DFT results

- a 4-atom Cu cluster on bare TiC(100), lowest heaped or upright form: r²SCAN+rVV10 r$_{min}$(Cu-Cu) within the cluster 2.33 angstrom, nearest-neighbour distance to surface C 1.87 angstrom, Bader net charge on the supported cluster (positive = electron-deficient) 0.27 e, net spin magnetisation of the cluster by Hirshfeld partitioning 0.0 Bohr magnetons, adhesion energy relative to the free cluster frozen in its supported geometry (positive = bound) 6.79 eV
- Cu_2 cluster on the clean distorted cubic TaN(100) surface, lowest-energy non-flat-lying structure: DFT (PBEsol) (remark: the heaped form may be barely stable, or a saddle; a soft, vacancy-free slab, unlike the real crystal) r$_{min}$(Cu-Cu) within the cluster 2.20 angstrom, nearest-neighbour distance to surface N 1.85 angstrom, Bader net charge on the supported cluster (positive = electron-deficient) -0.18 e, net spin magnetisation of the cluster by Hirshfeld partitioning 0.0 Bohr magnetons, adhesion energy relative to the free cluster frozen in its supported geometry (positive = bound) 2.37 eV
- Cu4 cluster adsorbed on the bare TiN(111) surface with Ti termination, most stable flat-lying geometry: DFT (PBEsol) (remark: the slab's magnetism may be an artefact) r$_{min}$(Cu-Cu) within the cluster 2.52 angstrom, nearest-neighbour distance to surface Ti 2.41 angstrom, Bader net charge on the supported cluster (positive = electron-deficient) -2.23 e, net spin magnetisation of the cluster by Hirshfeld partitioning 0.0 Bohr magnetons, adhesion energy relative to the free cluster frozen in its supported geometry (positive = bound) 9.98 eV
- copper cluster containing 5 atoms, supported on ruthenium(0001), most stable flat-lying geometry: r²SCAN+rVV10 r$_{min}$(Cu-Cu) within the cluster 2.50 angstrom, nearest-neighbour distance to surface Ru 2.48 angstrom, Bader net charge on the supported cluster (positive = electron-deficient) 0.14 e, net spin magnetisation of the cluster by Hirshfeld partitioning 0.0 Bohr magnetons, adhesion energy relative to the free cluster frozen in its supported geometry (positive = bound) 11.00 eV